DFT results

r2SCAN meta-GGA run on Ca3Cu4Ge4 (space group Immm) finished: unscreened free-carrier plasma energy ħω_p = 4.47 eV, smallest principal Drude plasma energy ħω_p = 3.88 eV, lowest volume plasmon energy Ep = 14.07 eV, Q_LSP (−ε′/ε″) at 633 nm = 0.34, fraction of incident sunlight absorbed by an opaque specimen = 43 %, visible transmittance T_vis at a film thickness of 10 nm = 47 %
r2SCAN meta-GGA run on Au₃Sn₂ (space group P-3m1) finished: unscreened free-carrier plasma energy ħω_p = 6.86 eV, smallest principal Drude plasma energy ħω_p = 6.70 eV, lowest volume plasmon energy Ep = 10.78 eV, Q_LSP (−ε′/ε″) at 633 nm = 0.79, fraction of incident sunlight absorbed by an opaque specimen = 24 %, visible transmittance T_vis at a film thickness of 10 nm = 17 %
r2SCAN meta-GGA run on Mg₆Pd₂Pt (space group P-3m1) finished: unscreened free-carrier plasma energy ħω_p = 6.40 eV, smallest principal Drude plasma energy ħω_p = 6.13 eV, lowest volume plasmon energy Ep = 8.65 eV, Q_LSP (−ε′/ε″) at 633 nm = 0.93, fraction of incident sunlight absorbed by an opaque specimen = 25 %, visible transmittance T_vis at a film thickness of 10 nm = 34 %
r2SCAN meta-GGA run on NdNi9Si2 (space group I41/amd) finished: unscreened free-carrier plasma energy ħω_p = 2.86 eV, smallest principal Drude plasma energy ħω_p = 2.27 eV, lowest volume plasmon energy Ep = 15.95 eV, Q_LSP (−ε′/ε″) at 633 nm = 0.47, fraction of incident sunlight absorbed by an opaque specimen = 33 %, visible transmittance T_vis at a film thickness of 10 nm = 21 %
r2SCAN meta-GGA run on Ti₃MoIr₂ (space group P4/mmm) finished: unscreened free-carrier plasma energy ħω_p = 3.32 eV, smallest principal Drude plasma energy ħω_p = 2.72 eV, lowest volume plasmon energy Ep = 11.32 eV, Q_LSP (−ε′/ε″) at 633 nm = 0.13, fraction of incident sunlight absorbed by an opaque specimen = 39 %, visible transmittance T_vis at a film thickness of 10 nm = 17 %
r2SCAN meta-GGA run on Y6AsS5 (space group C2/m) finished: unscreened free-carrier plasma energy ħω_p = 5.57 eV, smallest principal Drude plasma energy ħω_p = 5.51 eV, lowest volume plasmon energy Ep = 2.52 eV, transparency bandwidth above the plasmon resonance = 0.19 eV, Q_LSP (−ε′/ε″) at 633 nm = 3.5, fraction of incident sunlight absorbed by an opaque specimen = 29 %
r2SCAN meta-GGA run on IrS2 (space group C2/m) finished: unscreened free-carrier plasma energy ħω_p = 2.05 eV, smallest principal Drude plasma energy ħω_p = 1.52 eV, lowest volume plasmon energy Ep = 23.19 eV, fraction of incident sunlight absorbed by an opaque specimen = 59 %, visible transmittance T_vis at a film thickness of 10 nm = 33 %, spectral width of the indefinite-permittivity range = 0.10 eV
r2SCAN meta-GGA run on Y3Rh2Ga3 (space group Cmcm) finished: unscreened free-carrier plasma energy ħω_p = 2.88 eV, smallest principal Drude plasma energy ħω_p = 1.98 eV, lowest volume plasmon energy Ep = 14.05 eV, Q_LSP (−ε′/ε″) at 633 nm = 0.16, fraction of incident sunlight absorbed by an opaque specimen = 44 %, visible transmittance T_vis at a film thickness of 10 nm = 31 %
r2SCAN meta-GGA run on Mg2Ir5B2As (space group P4/mbm) finished: unscreened free-carrier plasma energy ħω_p = 4.22 eV, smallest principal Drude plasma energy ħω_p = 3.06 eV, fraction of incident sunlight absorbed by an opaque specimen = 46 %, visible transmittance T_vis at a film thickness of 10 nm = 25 %, mean imaginary part of the interband dielectric function from 800 to 2500 nm = 23
r2SCAN meta-GGA run on LaSnS₃ (space group Pnma) finished: unscreened free-carrier plasma energy ħω_p = 2.11 eV, smallest principal Drude plasma energy ħω_p = 1.59 eV, lowest volume plasmon energy Ep = 16.28 eV, fraction of incident sunlight absorbed by an opaque specimen = 69 %, visible transmittance T_vis at a film thickness of 10 nm = 48 %, spectral width of the indefinite-permittivity range = 0.00 eV
r2SCAN meta-GGA run on HfTi₂Ga₄ (space group I4/mmm) finished: unscreened free-carrier plasma energy ħω_p = 3.98 eV, smallest principal Drude plasma energy ħω_p = 3.34 eV, lowest volume plasmon energy Ep = 16.46 eV, fraction of incident sunlight absorbed by an opaque specimen = 48 %, visible transmittance T_vis at a film thickness of 10 nm = 25 %, spectral width of the indefinite-permittivity range = 0.00 eV
r2SCAN meta-GGA run on La₄Ni₂InGe₄ (space group C2/m) finished: unscreened free-carrier plasma energy ħω_p = 2.22 eV, smallest principal Drude plasma energy ħω_p = 1.76 eV, lowest volume plasmon energy Ep = 13.70 eV, fraction of incident sunlight absorbed by an opaque specimen = 47 %, visible transmittance T_vis at a film thickness of 10 nm = 24 %, spectral width of the indefinite-permittivity range = 0.00 eV